A (100)-oriented surface of monoclinic iron cobalt silicide (Fe8Co2Si) in C2/m, monoclinic (13.7 Å slab) was studied in DFT (PBEsol), where its density of states within about 0.2 eV of the Fermi energy equals 0.855 states/eV per atom, its spin polarization near the Fermi level equals -16.51 % and its max. atomic spin moment ms equals 2.726 μ_B.